[hybrid DFT (HSE06)] Ca8Pd3Au3Zn2 (space group Fmm2): D(E) averaged from about 0.4 eV below to about 0.4 eV above EF = 0.401 states/eV per atom
[SG4] Pt3Au (space group C2/m), substitutional silver on the gold site, 1 out of 9: D(E) averaged from about 0.4 eV below to about 0.4 eV above EF = 1.157 states/eV per atom
[optB88-vdW] MgSc3Pt2 (space group Pmc21), neutral platinum antisite on the magnesium site, supercell of 24 atoms: D(E) averaged from about 0.4 eV below to about 0.4 eV above EF = 0.812 states/eV per atom
[r²SCAN+rVV10] BaLaMn2S5 (space group P4/mmm), neutral sulfur antisite on the manganese site, supercell of 36 atoms (remark: not the ground state): D(E) averaged from about 0.4 eV below to about 0.4 eV above EF = 0.222 states/eV per atom, spin polarisation in the vicinity of the Fermi level = 74.18 %, total spin moment per cell = 27.02 μ_B, maximum site-projected spin moment = 3.981 μ_B
[DFT (r2SCAN)] ZrCuGa (space group P-6m2), substitutional hafnium on the zirconium site (site 1 of 2), 1 out of 12: D(E) averaged from about 0.4 eV below to about 0.4 eV above EF = 0.391 states/eV per atom
[r²SCAN+SOC] CaY3Zr2N6 (space group C2/m), neutral N vacancy (next to 2 Ca, 3 Y and 1 Zr), 36-atom cell: D(E) averaged from about 0.4 eV below to about 0.4 eV above EF = 0.196 states/eV per atom
[DFT (r2SCAN)] Hf2TiN3 (space group P21/m), substitutional sulfur on the nitrogen site (next to 5 Hf and 1 Ti), 1 out of 12: D(E) averaged from about 0.4 eV below to about 0.4 eV above EF = 0.350 states/eV per atom
[DFT (PBEsol)] Sc2ZrGa9 (space group P4/mmm): D(E) averaged from about 0.4 eV below to about 0.4 eV above EF = 0.355 states/eV per atom
[DFT (PBEsol)] Pd3AgZn (space group C2/m), substitutional lithium on the silver site, 1 out of 6: D(E) averaged from about 0.4 eV below to about 0.4 eV above EF = 0.482 states/eV per atom
[hybrid DFT (HSE06)] Sc4Rh2PdZn (space group R-3m), neutral rhodium antisite on the palladium site, supercell of 32 atoms: D(E) averaged from about 0.4 eV below to about 0.4 eV above EF = 0.430 states/eV per atom
[r²SCAN+SOC] Rh3Pd (space group P4/mmm), substitutional iridium on the rhodium site (next to 12 Rh), 1 out of 24: D(E) averaged from about 0.4 eV below to about 0.4 eV above EF = 1.389 states/eV per atom
[DFT (r2SCAN)] Sr2CaGa2Ge2 (space group Immm), neutral vacant calcium site, supercell of 35 atoms: D(E) averaged from about 0.4 eV below to about 0.4 eV above EF = 0.243 states/eV per atom
[DFT (PBEsol)] La2Rh3CuAl4 (space group P-4m2), Pt substituting for Cu, 1 in 4: D(E) averaged from about 0.4 eV below to about 0.4 eV above EF = 0.721 states/eV per atom
[SG4] Cr3Si-type Ti3Pt, substitutional yttrium on the platinum site, doped with 25% yttrium (remark: doubtful: the average over energy may be far from the value at the Fermi level itself, and can even change the other way): D(E) averaged from about 0.4 eV below to about 0.4 eV above EF = 1.305 states/eV per atom
[DFT (PBEsol)] L12 Ni3Sn (space group Pm-3m), substitutional rhenium on the tin site, 1 out of 8: D(E) averaged from about 0.4 eV below to about 0.4 eV above EF = 0.668 states/eV per atom
[hybrid DFT (HSE06)] Pd6Sn2P (space group P31m): D(E) averaged from about 0.4 eV below to about 0.4 eV above EF = 0.219 states/eV per atom
[hybrid DFT (HSE06)] Ti2GeN (space group P63/mmc), substitutional bismuth on the titanium site, doped with 6.25% bismuth: D(E) averaged from about 0.4 eV below to about 0.4 eV above EF = 0.444 states/eV per atom
[WC] Y5Zn2Bi (space group I4/mcm), In substituting for Zn, 1 in 8: D(E) averaged from about 0.4 eV below to about 0.4 eV above EF = 1.002 states/eV per atom
[DFT-LDA] ScMn6GaGe5 (space group P-6m2), neutral manganese antisite on the germanium site (site 3 of 4), supercell of 39 atoms: D(E) averaged from about 0.4 eV below to about 0.4 eV above EF = 0.873 states/eV per atom, spin polarisation in the vicinity of the Fermi level = 22.76 %, total spin moment per cell = 33.59 μ_B, maximum site-projected spin moment = 3.059 μ_B
[HISS] GeSi5C5Sn (space group Pm), substitutional bismuth on the tin site, 1 out of 4: D(E) averaged from about 0.4 eV below to about 0.4 eV above EF = 0.071 states/eV per atom
[hybrid DFT (HSE06)] Hf2V3Pt (space group R-3m), substitutional palladium on the platinum site, 1 out of 4: D(E) averaged from about 0.4 eV below to about 0.4 eV above EF = 0.592 states/eV per atom
[hybrid DFT (HSE06)] In3Te4 (space group R-3m), As substituting for In (site 1 of 2), 1 in 12: D(E) averaged from about 0.4 eV below to about 0.4 eV above EF = 0.240 states/eV per atom
[hybrid DFT (HSE06)] Heusler MnCo2Si: D(E) averaged from about 0.4 eV below to about 0.4 eV above EF = 0.275 states/eV per atom, spin polarisation in the vicinity of the Fermi level = 26.95 %, maximum site-projected spin moment = 3.475 μ_B; vs expt.: ordered moment = 3.6 μB (L21, for Mn)
[MS1] HfTa4C5 (space group I4/m), substitutional sulfur on the carbon site (next to 2 Hf and 4 Ta), 1 out of 15: D(E) averaged from about 0.4 eV below to about 0.4 eV above EF = 0.315 states/eV per atom
[WC] Y3PtPd2Sn3 (space group P31m), neutral Pt-on-Pd antisite, 27-atom cell: D(E) averaged from about 0.4 eV below to about 0.4 eV above EF = 0.390 states/eV per atom
[DFT-LDA] Ru2Al3 (space group I4/mmm), substitutional chromium on the ruthenium site, 1 out of 10: D(E) averaged from about 0.4 eV below to about 0.4 eV above EF = 0.327 states/eV per atom, spin polarisation in the vicinity of the Fermi level = -2.71 %, total spin moment per cell = 3 μ_B, maximum site-projected spin moment = 2.551 μ_B
[HSE12] Mg6Rh2Pt (space group P-3m1), substitutional iridium on the platinum site, 1 out of 4: D(E) averaged from about 0.4 eV below to about 0.4 eV above EF = 0.197 states/eV per atom
[hybrid DFT (HSE06)] Ti3SiC (space group Pnma): D(E) averaged from about 0.4 eV below to about 0.4 eV above EF = 0.424 states/eV per atom
[DFT (PBEsol)] La8Si5As (space group I-4), neutral vacant lanthanum site (site 2 of 2), supercell of 28 atoms (remark: doubtful: the average over energy may be far from the value at the Fermi level itself, and can even change the other way): D(E) averaged from about 0.4 eV below to about 0.4 eV above EF = 0.690 states/eV per atom
[MS-PBEl] SrPd2GaSi (space group P4/nmm), Sb substituting for Si, 1 in 8: D(E) averaged from about 0.4 eV below to about 0.4 eV above EF = 0.527 states/eV per atom
[DFT-LDA] Ca2Au3Bi (space group P6/mmm), substitutional titanium on the calcium site (next to 12 Au and 2 Ca), 1 out of 12 (remark: doubtful): D(E) averaged from about 0.4 eV below to about 0.4 eV above EF = 0.401 states/eV per atom, total spin moment per cell = 0.401 μ_B
[hybrid DFT (HSE06)] Pd6CuGa5 (space group P2/m): D(E) averaged from about 0.4 eV below to about 0.4 eV above EF = 0.309 states/eV per atom